LAK on r2SCAN geometries gives an O atom (bonded to 1 In, 1 Ga and 2 Zn; 3.53 Å from the defect) at an O vacancy holding two H (charge 0; as two H on metals; the missing O was bonded to 4 Zn; nearest metals Zn at 1.9 Å, Zn at 1.9 Å, Zn at 1.9 Å, Zn at 2.2 Å and Ga at 3.5 Å) in a-InGaZnO (In:Ga:Zn = 5:1:6) (remark: such values missed their lab check; a learned potential made the glass) a C_Q (e²qQ/h) of ¹⁷O of -3.66 MHz. PBEsol ΔSCF on r2SCAN+rVV10 geometries predicts that a surface Ti atom (bonded to 5 O and H; 0.9 Å below the adsorbate-free surface's top heavy atom) beside intact adsorbed trisilylamine on bare anatase TiO2(101) (coverage 0.86 per nm²) (remark: its lab check passed, but had no case like this; its calibration, in a metal, may not carry over; at best metastable, as a reacted form is lower; less sure, as electrons probably drifted into a level that the hole pulls down; less sure for a transition metal in a compound) has a Ti 2p3/2 BE (vs. E_vac of the adsorbate-free surface, one-point calibration to experiment) of 462.82 eV. TASK on r2SCAN geometries predicts that Sr-doped InGaZnO4 (R3m, 6.25% of Zn sites, 7.7×10²⁰ cm⁻³) (crystal with Ga and Zn in separate layers, periodic array of neutral dopants, at the undoped r2SCAN lattice, site symmetry m, no spin-orbit coupling) (remark: the same calculation in HSE06 missed its lab check) has a theoretical doping-induced band gap change between the host-like band edges of 0.082 eV. rev-vdW-DF2 gives SiH3OC(CF3)(CHC(CF3)(O))* on Rh(100) (remark: this method missed its lab check on binding energies; some starts fell apart, so it may be short-lived) a G_ads (harmonic), 10 Pa, 200 °C of -1.18 eV, a G_ads (harmonic), 10 Pa, 300 °C of -0.85 eV and a G_ads (harmonic), 10 Pa, 400 °C of -0.54 eV. r2SCAN+rVV10//rev-vdW-DF2 predicts that the reaction Si3H8* + Cl* → SiH3SiH2SiH2* + HCl* on Si-terminated MnP-type RhSi(011) (axes b < a < c) precovered with 7.6 Cl per nm² (1.58 nm² cell) (remark: the same calculation in rev-vdW-DF2 missed its lab check on clean surfaces' barriers; an adsorbed state may be short-lived; the layer rearranges into a higher form than its reference, and a lower one may exist) has a reaction barrier referenced to the separately adsorbed reactants of 1.03 eV. optB88-vdW//rev-vdW-DF2 gives HfHCp adsorbed on Hf/N-terminated HfN(100) (remark: the same calculation in rev-vdW-DF2 missed its lab check) a formation energy, ΔE_form, using solid Hf, CH4 gas and H2 gas as references of 3.81 eV. LAK on r2SCAN geometries predicts that an In atom (neighbours O at 2.14, 2.16, 2.16, 2.21, 2.34 and 2.39 Å; nearest metal Zn at 3.07 Å; 2.65 Å from the defect) at interstitial H (charge +1; as a hydroxyl; nearest metals In at 2.5 Å, In at 2.6 Å, In at 2.6 Å, In at 2.7 Å and Ga at 2.8 Å) in amorphous In-Ga-Zn oxide (In:Ga:Zn = 4:1:1) (remark: such values missed their lab check, which had only other elements; a learned potential made the glass) has a C_Q(¹¹⁵In) of 240 MHz and a quadrupolar asymmetry parameter ηQ of 0.50. ωB97X-D3(BJ) gives the bimolecular gas-phase insertion step SiF2 + SiH(CH3)3 → CH3SiH(CH3)SiF2CH3 a Si–C bond distance (reacting bond, first reactant) of 1.87 Å, a Si-C Mayer BO (reacting bond, reactant 1) of 1.11 and a Hirshfeld charge of Si in the first reactant of 0.36 e. r2SCAN-D4/SMD//B3LYP-D4 with no outer waters and a literature proton hydration energy gives the aqueous equilibrium [Ba(C3H2O4)(H2O)8] ⇌ [Ba(C3H2O4)(OH)(H2O)5]⁻ + 2 H2O + H⁺ (ligand, in any protonation state: malonate) (remark: the same calculation in ωB97M-V/SMD missed its lab check; the method's mean absolute error on like measurements is 4.0 log units) a pKa value at 25 °C of 17.3. LDA predicts that a perovskite SrZrO3 supercell of 8 formula units with 1 Zr vacancy and 2 O vacancies (lowest arrangement found, stress-free, space group P1, pseudocubic axes a ≤ b ≤ c, single domain at 0 K and fixed strain) (remark: not checked against measurements; the perovskite cell is partly reconstructed) has a c-axis relative permittivity between −1 and +1 MV/cm of 22.2, a field-induced polarization at 1 MV/cm along c (stiffer field polarity) of 1.87 μC/cm², a charged energy density at 1 MV/cm along c, in the less polarisable sense of 0.94 J/cm³, an electric polarisation induced by a 1 MV/cm field in the more polarisable sense of the c axis of 1.88 μC/cm² and a c-axis energy storage density (ESD) at 1 MV/cm for the softer polarity of 0.94 J/cm³. LAK on r2SCAN geometries predicts that an O atom (bonded to 3 In at 2.07 to 2.12 Å) (the higher in coupling of 2 such) in a-InGaZnO (In:Ga:Zn = 10:1:1) (defect-free, quenched sample 6) (remark: such values missed their lab check; a learned potential made the glass) has a C_Q (e²qQ/h) of ¹⁷O of 2.17 MHz. r2SCAN+rVV10 gives a C atom (bonded to H, 2 C and Ru; C-C 1.42 to 1.44 Å, C-Ru 2.20 Å; one of 4 alike) of intact adsorbed Ru(EtCp)2 on bare Ge(100), with buckled dimers (p(2×2)) (coverage 0.78 per nm²) (remark: partly dissociated, with a bond stretched by over 18%) a length of the C–H bond of 1.08 Å and a vertical offset Δz from the highest non-H atom of the pre-adsorption surface of 3.0 Å.